DFT results

The carbon interstitial in monoclinic zirconia (space group P21/c) (spin-polarized, total moment 1 μB at charge state +3 and 0 μB at charge state +2, not the lowest-energy structure but a metastable one at charge state +3) was studied in r2SCAN (remark: one charge is never the lowest (negative U); the host also self-traps holes; such energies were too low in their lab check), where its vertical photoionization energy (hole release from charge +3) equals 1.79 eV.
Within r2SCAN, the oxygen vacancy neighboring a sulfur-for-oxygen substitution in monoclinic hafnium oxide (O sites with 3 Hf ligands, mean bond length 2.08 Å, and 3 Hf ligands, mean bond length 2.08 Å, net spin moment 1 μB when the charge is +3 and 0 μB when it is +2, metastable geometry at charge +3) (remark: it has rearranged away from the named sites; one charge is never the lowest (negative U); the host also self-traps holes; such energies were too low in their lab check) is found to have a vertical photoionization energy (hole release from charge +3) of 1.18 eV.
C on Si's site in β-Si3N4 (space group P63/m) (net spin 1 μB at charge -3 and 0 μB at charge -4) was studied in r2SCAN (remark: one charge is never the lowest (negative U); it has rearranged away from the named sites; the same atoms are lower as another defect; an unsure charge correction; such energies were too low in their lab check), where its vertical photoionization energy (electron release from charge -4) equals 2.32 eV and its vertical emission energy if radiative (hole capture at charge -4) equals 2.67 eV.